DFT results

With DFT-r2SCAN, we obtain for Al2 As1 In3 Sb4 (#160) a volume per atom of 31 Å³ per atom.